We ran r2SCAN on Cu$_{2}$Ag intermetallic [I4/mmm] and found that its N_3d(E$_{F}$) of Cu in states/(eV·Cu atom) is 0.097 and its N_4d(E$_{F}$) of Ag in states/(eV·Ag atom) is 0.044.